GaAl3Ir2Zr2 (space group Cm), +3% (010) biaxial strain, out-of-plane dimension fixed by DFT (r2SCAN) -> nearest-neighbor distance averaged over all atoms 2.619 Å, minimum first-shell coordination distance d_min of Ga 2.589 Å, maximum first-shell Ga–neighbour separation r_max 3.248 Å
W2Nb5 (space group R-3m), in the V5W2 lattice by DFT (r2SCAN) -> nearest-neighbor distance averaged over all atoms 2.583 Å, mean distance d_avg of the 8 nearest atoms from the Nb site 2.631 Å
magnesium carbodiimide (space group R-3m), -3% strain along [0001], no Poisson relaxation by hybrid DFT (HSE06) -> nearest-neighbor distance averaged over all atoms 1.453 Å, minimum first-shell coordination distance d_min of N 1.214 Å, maximum first-shell N–neighbour separation r_max 1.214 Å
CrLaCl2F4 (space group I4/mmm), +2% (001) biaxial strain, out-of-plane dimension fixed by DFT (PBEsol) -> nearest-neighbor distance averaged over all atoms 2.081 Å, minimum first-shell coordination distance d_min of Cl 2.319 Å, maximum first-shell Cl–neighbour separation r_max 2.319 Å
Sc3Pt2Ga (space group Immm), +1% biaxial strain in the (010) plane, other dimensions held by DFT (r2SCAN) -> nearest-neighbor distance averaged over all atoms 2.743 Å, minimum first-shell coordination distance d_min of Ga 2.810 Å, maximum first-shell Ga–neighbour separation r_max 3.588 Å
MoW3Ge2Si6 (space group Pm), +3% strain along [010], no Poisson relaxation by DFT (r2SCAN) -> nearest-neighbor distance averaged over all atoms 2.588 Å, minimum first-shell coordination distance d_min of Mo 2.596 Å, maximum first-shell Mo–neighbour separation r_max 2.685 Å
AgRu8 (space group I4/mmm), in the Ni8Ag lattice by DFT (PBEsol) -> nearest-neighbor distance averaged over all atoms 2.459 Å, mean distance d_avg of the 12 nearest atoms from the Ru site 2.499 Å
Bi4In2CaBa (space group Imma), in the BaCaMg2Bi4 lattice by DFT (r2SCAN) -> nearest-neighbor distance averaged over all atoms 3.181 Å, mean distance d_avg of the 8 nearest atoms from the In site 3.238 Å
Ir2Si (space group I4/mmm), on the lattice of Pt2Si by DFT (r2SCAN) -> nearest-neighbor distance averaged over all atoms 2.473 Å, mean distance d_avg of the 10 nearest atoms from the Ir site 2.702 Å
GaRu2Ti (space group Fm-3m), in the TiCo2Ga lattice by DFT (r2SCAN) -> nearest-neighbor distance averaged over all atoms 2.509 Å, mean distance d_avg of the 8 nearest atoms from the Ru site 2.509 Å
HgBrI (space group Cmc21), external pressure of 2 GPa by HSE06+D3 (remark: doubtful: two programs disagree under rev-vdW-DF2) -> nearest-neighbor distance averaged over all atoms 2.548 Å
Ni2Co3Ti (space group Amm2), in the FeCo3Ni2 lattice by DFT (PBEsol) -> nearest-neighbor distance averaged over all atoms 2.419 Å, mean distance d_avg of the 12 nearest atoms from the Ti site 2.477 Å
hexagonal GeSb4Te7 (space group P-3m1), +4.5% shear strain between [11-20] and [1-100] by r2SCAN+rVV10 -> nearest-neighbor distance averaged over all atoms 2.985 Å, minimum first-shell coordination distance d_min of Sb 2.971 Å, maximum first-shell Sb–neighbour separation r_max 3.184 Å
cuprite (dicopper oxide), shear strain of +2.25% between the [110] and [001] directions by hybrid DFT (HSE06) -> nearest-neighbor distance averaged over all atoms 1.853 Å, minimum first-shell coordination distance d_min of O 1.852 Å, maximum first-shell O–neighbour separation r_max 1.856 Å
Ca2TaO4 (space group I4/mmm), on the lattice of Sr2TaO4 by DFT (r2SCAN) -> nearest-neighbor distance averaged over all atoms 2.129 Å, mean distance d_avg of the 9 nearest atoms from the Ca site 2.756 Å
MoZrHf2N2 (space group Amm2), in the Hf2TiMoN2 lattice by DFT (r2SCAN) -> nearest-neighbor distance averaged over all atoms 2.088 Å, mean distance d_avg of the 3 nearest atoms from the Zr site 2.148 Å
Fe2NiB (space group Pnma), +3% shear strain between [001] and [100] by DFT (PBEsol) -> nearest-neighbor distance averaged over all atoms 2.031 Å, minimum first-shell coordination distance d_min of B 1.991 Å, maximum first-shell B–neighbour separation r_max 2.227 Å
Ag2Cu7 (space group P-31m), shear strain of +1.5% between the [0001] and [1-100] directions by DFT (r2SCAN) -> nearest-neighbor distance averaged over all atoms 2.531 Å, minimum first-shell coordination distance d_min of Cu 2.472 Å, maximum first-shell Cu–neighbour separation r_max 2.697 Å
zinc tin trioxide (space group R32), in the ZnPbO3 lattice by DFT (r2SCAN) -> nearest-neighbor distance averaged over all atoms 2.070 Å, mean distance d_avg of the 6 nearest atoms from the Sn site 2.121 Å
Ni3Pt3Co (space group Imm2), in the CoAu3Ni3 lattice by DFT (PBEsol) -> nearest-neighbor distance averaged over all atoms 2.552 Å, mean first-shell distance at the Pt site 2.713 Å
Ac2SiI2 (space group P-3m1), in the Ac2SiBr2 lattice by rev-vdW-DF2 -> nearest-neighbor distance averaged over all atoms 3.195 Å, mean distance d_avg of the 3 nearest atoms from the I site 3.301 Å
SnLi8GeO8 (space group Amm2), shear strain of +1.5% between the [010] and [001] directions by DFT (r2SCAN) -> nearest-neighbor distance averaged over all atoms 1.880 Å, minimum first-shell coordination distance d_min of Ge 1.771 Å, maximum first-shell Ge–neighbour separation r_max 1.783 Å
CuAu3La4 (space group Pmm2), in the La4Ir3Cu lattice by DFT (r2SCAN) -> nearest-neighbor distance averaged over all atoms 2.936 Å, mean first-shell distance at the Au site 3.029 Å
Ni2CoTiGe2 (space group P4mm), in the TiPdNi2Ge2 lattice by DFT (r2SCAN) -> nearest-neighbor distance averaged over all atoms 2.448 Å, mean distance d_avg of the 13 nearest atoms from the Co site 2.878 Å